In<sub>3</sub>B<sub>2</sub>As<sub>4</sub>Sb in R3m, on the lattice of Ga3B2As4Sb by HSE06 -> computed VBM–CBM gap 0.00 eV
La2MnSn in R3m by PBEsol (remark: not the ground state) -> computed VBM–CBM gap 0.00 eV
AgPtCaSr in C2 by HSE06 -> computed VBM–CBM gap 0.00 eV
CaIn4Zn2 in I4/mmm by r2SCAN+SOC -> computed VBM–CBM gap 0.00 eV
InCuAgSc in F-43m by AM05 -> computed VBM–CBM gap 0.00 eV
magnesium indium selenide in I-42m by DSH -> computed VBM–CBM gap 2.51 eV
ThAg<sub>2</sub>K<sub>2</sub>S<sub>4</sub> in C2/m, +0.8% uniaxial strain along [100] by B3PW91 -> computed VBM–CBM gap 2.85 eV
Zr<sub>3</sub>Sr<sub>2</sub>O<sub>8</sub> in C2/m by HSE06 -> computed VBM–CBM gap 5.56 eV
ZrGa2-type Al<sub>2</sub>Ti by HSE06 -> computed VBM–CBM gap 0.00 eV
InAl2AsBi2 in P3m1, on the lattice of InAl2AsSb2 by LDA -> computed VBM–CBM gap 0.00 eV
ordered ZnS<sub>0.25</sub>Se<sub>0.5</sub>Te<sub>0.25</sub> in P4/mmm by HISS -> computed VBM–CBM gap 0.00 eV
Ga2SiSe in I-42d, +1% biaxial strain in the (100) plane, other dimensions held by PBEsol+D3 -> computed VBM–CBM gap 0.94 eV
ordered Mg<sub>0.75</sub>Cd<sub>0.25</sub>O in Pmmm, +0.75% uniaxial strain along [100] by r2SCAN -> computed VBM–CBM gap 2.53 eV
InSc<sub>2</sub>N<sub>3</sub> in P-3m1, +0.5% uniaxial strain along [0001] by DD-PBE0 -> computed VBM–CBM gap 1.70 eV
NiCuBa<sub>2</sub>O<sub>4</sub> in C2/m, -3% biaxial strain in the (001) plane by HSE06 -> computed VBM–CBM gap 2.87 eV
ZnNaRbS<sub>2</sub> in C2/c, +5.4% shear strain between [010] and [100] by r2SCAN+D3(BJ) -> computed VBM–CBM gap 2.95 eV